Calculated properties

Within r2SCAN with HSE06 band edges, a substitutional aluminum impurity at the silicon site in Ga2Si2O7 (P21/c) is found to have an unpaired electron count at charge +1 of 0.00, an unpaired electron count at charge 0 of 1 and an unpaired electron count at charge -1 of 0.00.
A silicon-on-gallium antisite in AgGaSiS4 (I-4) was studied in r2SCAN with HSE06 band edges, where its unpaired electron count at charge +1 equals 0.00, its unpaired electron count at charge 0 equals 1 and its unpaired electron count at charge -1 equals 0.00.